DFT results

When the gas-phase ligand exchange TaH2Cl3 + BH3 → TaH3Cl2 + BH2Cl is calculated with collision-limit rate theory on ωB97M-V//ωB97X-D3(BJ) (remark: not checked against measurements; no saddle was found, and the real rate may be far lower; the pair may be trapped as a complex), the log10 per-collision reaction probability (upper bound, 100 °C, high-pressure limit) is -5.5, the log10 per-collision reaction probability (upper bound, 200 °C, high-pressure limit) is -4.1, the log10 per-collision reaction probability (upper bound, 300 °C, high-pressure limit) is -3.2 and the log10 per-collision reaction probability (upper bound, 400 °C, high-pressure limit) is -2.6. We ran collision-limit rate theory on ωB97M-V//ωB97X-D3(BJ) on the gas-phase ligand exchange ScCp2Cl + Zn(C2H5)2 → Sc(C2H5)Cp2 + Zn(C2H5)Cl (remark: not checked against measurements; no saddle was found, and the real rate may be far lower) and found that its log10 per-collision reaction probability (upper bound, 100 °C, high-pressure limit) is -9.1, its log10 per-collision reaction probability (upper bound, 200 °C, high-pressure limit) is -7.4, its log10 per-collision reaction probability (upper bound, 300 °C, high-pressure limit) is -6.2 and its log10 per-collision reaction probability (upper bound, 400 °C, high-pressure limit) is -5.4. When the gas-phase protolysis VCl4 + HCOOH → V(HCOO)Cl3 + HCl is calculated with collision-limit rate theory on ωB97M-V//ωB97X-D3(BJ) (remark: this method missed its lab check on rates; no saddle was found, and the real rate may be far lower; a second search found a slower path, over a saddle), the log10 per-collision reaction probability (upper bound, 100 °C, high-pressure limit) is -3.1, the log10 per-collision reaction probability (upper bound, 200 °C, high-pressure limit) is -2.6, the log10 per-collision reaction probability (upper bound, 300 °C, high-pressure limit) is -2.2 and the log10 per-collision reaction probability (upper bound, 400 °C, high-pressure limit) is -1.9. When the gas-phase reaction HfH3I + H2 → HfH4 + HI is calculated with collision-limit rate theory on ωB97M-V//ωB97X-D3(BJ) (remark: this method missed its lab check on rates; no saddle was found, and the real rate may be far lower), the log10 per-collision reaction probability (upper bound, 100 °C, high-pressure limit) is -26.3, the log10 per-collision reaction probability (upper bound, 200 °C, high-pressure limit) is -20.9, the log10 per-collision reaction probability (upper bound, 300 °C, high-pressure limit) is -17.3 and the log10 per-collision reaction probability (upper bound, 400 °C, high-pressure limit) is -14.9. We ran collision-limit rate theory on ωB97M-V//ωB97X-D3(BJ) on the gas-phase reaction SnCl2 + H2O2 → Sn(OOH)Cl + HCl (remark: this method missed its lab check on rates; no saddle was found, and the real rate may be far lower; a second search found a slower path, over a saddle) and found that its log10 per-collision reaction probability (upper bound, 100 °C, high-pressure limit) is -7.5, its log10 per-collision reaction probability (upper bound, 200 °C, high-pressure limit) is -6.1, its log10 per-collision reaction probability (upper bound, 300 °C, high-pressure limit) is -5.2 and its log10 per-collision reaction probability (upper bound, 400 °C, high-pressure limit) is -4.5. When the gas-phase ligand exchange ScCp2Cl + SiH3N(CH3)2 → Sc(N(CH3)2)Cp2 + SiH3Cl is calculated with collision-limit rate theory on ωB97M-V//ωB97X-D3(BJ) (remark: not checked against measurements; no saddle was found, and the real rate may be far lower), the log10 per-collision reaction probability (upper bound, 100 °C, high-pressure limit) is -14.7, the log10 per-collision reaction probability (upper bound, 200 °C, high-pressure limit) is -12.0, the log10 per-collision reaction probability (upper bound, 300 °C, high-pressure limit) is -10.3 and the log10 per-collision reaction probability (upper bound, 400 °C, high-pressure limit) is -9.0. We ran collision-limit rate theory on ωB97M-V//ωB97X-D3(BJ) on the gas-phase protolysis Mo(NH2)3Cl2 + NH3 → Mo(NH2)4Cl + HCl (remark: this method missed its lab check on rates; no saddle was found, and the real rate may be far lower; a second search found a slower path, over a saddle) and found that its log10 per-collision reaction probability (upper bound, 100 °C, high-pressure limit) is -9.7, its log10 per-collision reaction probability (upper bound, 200 °C, high-pressure limit) is -7.5, its log10 per-collision reaction probability (upper bound, 300 °C, high-pressure limit) is -6.0 and its log10 per-collision reaction probability (upper bound, 400 °C, high-pressure limit) is -5.0. We ran collision-limit rate theory on ωB97M-V//ωB97X-D3(BJ) on the vapor-phase conversion of HfF4 to Hf(CH3N(CH3)NH)F3 by protonolysis with (CH3)2NNH2 (byproduct HF) (remark: this method missed its lab check on rates; no saddle was found, and the real rate may be far lower) and found that its log10 per-collision reaction probability (upper bound, 100 °C, high-pressure limit) is -7.9, its log10 per-collision reaction probability (upper bound, 200 °C, high-pressure limit) is -6.4, its log10 per-collision reaction probability (upper bound, 300 °C, high-pressure limit) is -5.5 and its log10 per-collision reaction probability (upper bound, 400 °C, high-pressure limit) is -4.8. When the gas-phase metathesis of Ta(CH3O)5 with SiH3N(CH3)2 to form Ta(N(CH3)2)(CH3O)4 and SiH3OCH3 is calculated with collision-limit rate theory on ωB97M-V//ωB97X-D3(BJ) (remark: not checked against measurements; no saddle was found, and the real rate may be far lower), the log10 per-collision reaction probability (upper bound, 100 °C, high-pressure limit) is -1.4, the log10 per-collision reaction probability (upper bound, 200 °C, high-pressure limit) is -1.3, the log10 per-collision reaction probability (upper bound, 300 °C, high-pressure limit) is -1.2 and the log10 per-collision reaction probability (upper bound, 400 °C, high-pressure limit) is -1.1. When the gas-phase protolysis Rh(acac)(cod) + (CH3)3CNH2 → Rh((CH3)3CNH)(cod) + Hacac (Hacac: acetylacetone (enol), acac: acetylacetonate, cod: 1,5-cyclooctadiene) is calculated with collision-limit rate theory on ωB97M-V//ωB97X-D3(BJ) (remark: this method missed its lab check on rates; no saddle was found, and the real rate may be far lower), the log10 per-collision reaction probability (upper bound, 100 °C, high-pressure limit) is -21.2, the log10 per-collision reaction probability (upper bound, 200 °C, high-pressure limit) is -16.6, the log10 per-collision reaction probability (upper bound, 300 °C, high-pressure limit) is -13.6 and the log10 per-collision reaction probability (upper bound, 400 °C, high-pressure limit) is -11.6.